When the reaction SnCl2(g) + H* → SnHCl2* (insertion in a surface bond) at a surface Si atom on H-terminated Si(110) (lateral cell size 1.25 nm²) is calculated with transition-state theory on RPBE//r2SCAN+rVV10 (remark: not checked against measurements), the base-10 logarithm of the forward reaction rate (s⁻¹ per vacant site) for the gaseous reactant at 1 Torr and 400 °C is -13.5, the base-10 logarithm of the forward reaction rate (s⁻¹ per vacant site) for the gaseous reactant at 1 Torr and 600 °C is -10.1, the base-10 logarithm of the forward reaction rate (s⁻¹ per vacant site) for the gaseous reactant at 1 Torr and 800 °C is -7.8 and the base-10 logarithm of the forward reaction rate (s⁻¹ per vacant site) for the gaseous reactant at 1 Torr and 1000 °C is -6.3. When the reaction O-H* + SiH3(NSi2H6) → O-SiH2(NSi2H6)* + H2 (first ligand exchange) on amorphous SiO2 with 4.1 OH per nm² (1.45 nm² cell) is calculated with transition-state theory on ωB97M-V//r2SCAN+rVV10 (remark: r2SCAN+rVV10 missed its lab check on barriers; one patch of a glass that a learned potential made), the log₁₀ of the rate of crossing the barrier from the gas, per free site, in s⁻¹, at p = 1 Torr and T = 100 °C is -12.5, the log₁₀ of the rate of crossing the barrier from the gas, per free site, in s⁻¹, at p = 1 Torr and T = 200 °C is -10.1, the log₁₀ of the rate of crossing the barrier from the gas, per free site, in s⁻¹, at p = 1 Torr and T = 300 °C is -8.4, the log₁₀ of the rate of crossing the barrier from the gas, per free site, in s⁻¹, at p = 1 Torr and T = 400 °C is -7.3, the log10 k_ads→TS (k in s⁻¹) at 100 °C is -9.8 and the log10 k_ads→TS (k in s⁻¹) at 200 °C is -5.3.